Calculated properties

crystal  space group  case  theory  remark  result
α-cristobalite SiO<sub>2</sub>(101) with 4.9 Q³ silanols/nm²  -  F atom (bonded to Sn; accepting an H bond from O; one of 2 alike) of intact adsorbed SnF4, adsorption density 0.61 nm⁻²  r²SCAN ΔSCF on r²SCAN+rVV10 geometries  not checked against measurements  core-level F 1s binding-energy shift (relative to F bonded to Sn in gaseous SnF4) -1.94 eV; initial-state part of the F 1s shift (relative to F bonded to Sn in gaseous SnF4) -1.05 eV; final-state (screening) part of the F 1s shift (relative to F bonded to Sn in gaseous SnF4) -0.89 eV
reaction Co(iPr-amd)* → Co* + iPr-amd* on Co(0001)  -  iPr-amd: N,N'-diisopropylacetamidinate  optB88-vdW//rev-vdW-DF2  the same calculation in rev-vdW-DF2 missed its lab check  activation barrier from the adsorbed reactant 0.57 eV
O at an interstitial site in amorphous In-Ga-Zn oxide (In:Ga:Zn = 5:1:3 at. ratio)  -  site relaxing to an O–O peroxide dimer in the 0 charge state, with neighbors Zn at 1.97 Å and In at 2.35 Å on one end, two In at 2.11 and 2.16 Å on the other  HISS  a learned potential made the glass; not checked against measurements, and a related check on crystals missed; a single hole may be bound too weakly; one site in one model  transition level below conduction band (0/-1) 0.66 eV; transition level below conduction band (-1/-2) 1.12 eV; transition level above valence band (0/-1) 2.28 eV; transition level above valence band (-1/-2) 1.82 eV
fluorinated bixbyite In<sub>2</sub>O<sub>3</sub>(111), F areal density 3.4 × 10¹⁴ cm⁻²  -  ligand transfer F* + Sn(acac)2 → acac* + SnF(acac), which hands acac to a top In atom (originally bonded to 3 O and 3 F), lateral cell area of 1.78 nm²  rev-vdW-DF2//r²SCAN+rVV10  not checked against measurements  adsorption energy before reaction (negative if bound) -1.09 eV; reaction energy (from the separated reactants to the adsorbed products, before desorption) -1.39 eV; reaction energy (from the separated reactants to the separated products, in the surface's lowest form found) -0.42 eV
interstitial H in amorphous In-Ga-Zn oxide (In:Ga:Zn = 10:1:1)  -  charge -1, as a hydroxyl whose O is bonded to Ga at 1.85 Å, In at 2.23 Å, with the next O 1.5 Å from H  r2SCAN meta-GGA  a learned potential made the glass; this method's wavenumbers just missed their lab check  harmonic O-H stretch wavenumber 2547 cm-1; O-H bond length 1.024 Å; Bader charge of H 0.64 e
H-passivated Si(110) with a single H bonded to every outermost Si atom  -  reaction PCl3 → PCl2* + Cl* (opening one of the surface's Si-Si bonds), lateral cell area: 1.25 nm²  r²SCAN+rVV10  this method missed its lab check on barriers  activation barrier (from the adsorbed state) 2.26 eV; transition-state energy (relative to the separated reactants) 1.96 eV
low-density non-crystalline InGaZnO<sub>4</sub> (mass density 5.53 g/cm³)  -  96 O atoms, pristine, quenched model 8  r2SCAN meta-GGA  not checked against measurements; a learned potential made the glass  mean initial-state O 1s binding-energy shift (of the 11 bonded to 2 Ga and 1 Zn, relative to the mean of all) 0.21 eV; mean initial-state O 1s binding-energy shift (of the 7 bonded to 1 Ga and 2 Zn, relative to the mean of all) -0.26 eV; mean initial-state O 1s binding-energy shift (of the 4 bonded to 1 Ga and 3 Zn, relative to the mean of all) 0.24 eV; mean initial-state O 1s binding-energy shift (of the 4 bonded to 2 In and 1 Ga, relative to the mean of all) 0.07 eV; mean initial-state O 1s binding-energy shift (of the 3 bonded to 2 In and 2 Ga, relative to the mean of all) 0.30 eV; mean initial-state O 1s binding-energy shift (of the 3 bonded to 2 In, 1 Ga and 1 Zn, relative to the mean of all) -0.14 eV
Al<sub>3</sub>Sc  Pm-3m, no. 221  V_Al–P complex  RPBE on rescaled r²SCAN geometries  not checked against measurements  log10 of the vacancies per host atom needed to trap half of the P (100 °C) -38.8; log10 of the vacancies per host atom needed to trap half of the P (400 °C) -21.8; log10 of the vacancies per host atom needed to trap half of the P (800 °C) -14.0